r2SCAN run on Ag4HgGe2S7 in Cc finished: magnetic moment per atom = 0.00 Bohr magnetons per atom
r2SCAN run on CaAu in Pm-3m finished: magnetic moment per atom = 0.00 Bohr magnetons per atom
HSE06 run on LuAlO3 in Pnma finished: magnetic moment per atom = 0.00 Bohr magnetons per atom
r2SCANh run on CuHg2InSe4 in Cm finished: magnetic moment per atom = 0.00 Bohr magnetons per atom
r2SCAN run on Zr2CuAl in Fm-3m finished: magnetic moment per atom = 0.00 Bohr magnetons per atom
r2SCAN+U run on Li2CuW2O8 in P-1 finished: magnetic moment per atom = 0.00 Bohr magnetons per atom
r2SCANh run on Ag24Sb7CS32 in Cm finished: magnetic moment per atom = 0.00 Bohr magnetons per atom
r2SCAN run on Li2LaCu9 in P4/mbm finished: magnetic moment per atom = 0.00 Bohr magnetons per atom
r2SCAN run on Ga24WB7N32 in P1 (remark: the magnetic order is undecided) finished: magnetic moment per atom = 0.02 Bohr magnetons per atom
r2SCAN run on chalcopyrite cadmium germanium arsenide in I-42d finished: magnetic moment per atom = 0.00 Bohr magnetons per atom
r2SCAN run on AcS in Fm-3m finished: magnetic moment per atom = 0.00 Bohr magnetons per atom
HSEsol run on Ba4In6O13 in Iba2 finished: magnetic moment per atom = 0.00 Bohr magnetons per atom